Crystal	Symmetry	Method	ΔH<sub>mix</sub> relative to Si<sub>2</sub>N<sub>2</sub>O (Cmc21) and Ge<sub>2</sub>N<sub>2</sub>O (Cmc21) [meV atom⁻¹]
SiGeN<sub>2</sub>O	P2<sub>1</sub>, monoclinic	SevenNet-l3i5 (machine-learned potential)	10.44